{"formula": "CdHgZnS3", "sg": "P3m1", "case": "-3.6% biaxial strain parallel to (0001)", "xc": "Stillinger-Weber (force field)", "wavenumber of the lowest-lying optical phonon at the Brillouin zone centre (negative if imaginary) [cm^-1]": 52.51}
{"formula": "L12 PtNi3", "xc": "EAM (force field)", "wavenumber of the lowest-lying optical phonon at the Brillouin zone centre (negative if imaginary) [cm^-1]": 153.7}
{"formula": "In5ScN6", "sg": "R3", "xc": "GFN1-xTB (tight binding)", "wavenumber of the lowest-lying optical phonon at the Brillouin zone centre (negative if imaginary) [cm^-1]": 54.18}
{"formula": "FePtPdNi", "sg": "R3m", "xc": "EAM (force field)", "wavenumber of the lowest-lying optical phonon at the Brillouin zone centre (negative if imaginary) [cm^-1]": 65.36}
{"formula": "Pt3Cu2Hg3", "sg": "P4mm", "xc": "PET-MAD-S 1.6 (machine-learned potential)", "wavenumber of the lowest-lying optical phonon at the Brillouin zone centre (negative if imaginary) [cm^-1]": 38.25}
{"formula": "HfSSe", "sg": "P2_1/m", "case": "uniaxial strain ε = +0.8% along [001]", "xc": "PBE+D3(BJ)", "wavenumber of the lowest-lying optical phonon at the Brillouin zone centre (negative if imaginary) [cm^-1]": 57.65}
{"formula": "Mo4SSe4Te3", "sg": "P3m1", "case": "+3% biaxial strain in the (0001) plane, other dimensions held", "xc": "PBE+D3(BJ)", "wavenumber of the lowest-lying optical phonon at the Brillouin zone centre (negative if imaginary) [cm^-1]": 16.68}
{"formula": "ScInN2", "sg": "P4/mmm", "case": "uniaxial strain ε = +3.6% along [110]", "xc": "DFT (LDA)", "wavenumber of the lowest-lying optical phonon at the Brillouin zone centre (negative if imaginary) [cm^-1]": -83.04}
{"formula": "AuAgPb6", "sg": "R-3m", "xc": "PET-OMat-S (machine-learned potential)", "wavenumber of the lowest-lying optical phonon at the Brillouin zone centre (negative if imaginary) [cm^-1]": 11.66}
{"formula": "InGa2B2N5", "sg": "I-4m2", "xc": "PET-MAD-S 1.6 (machine-learned potential)", "wavenumber of the lowest-lying optical phonon at the Brillouin zone centre (negative if imaginary) [cm^-1]": 92.37}
{"formula": "Na2HCl", "sg": "R-3m", "case": "-2.4% biaxial strain in (0001), no Poisson relaxation", "xc": "DFT (PBEsol)", "wavenumber of the lowest-lying optical phonon at the Brillouin zone centre (negative if imaginary) [cm^-1]": 141.7, "average high-frequency dielectric constant": 2.887}
{"formula": "CdZnSeTe", "sg": "P3m1", "case": "uniaxial strain ε = -4.5% along [1-100]", "xc": "PET-MAD-S 1.6 (machine-learned potential)", "wavenumber of the lowest-lying optical phonon at the Brillouin zone centre (negative if imaginary) [cm^-1]": 38.53}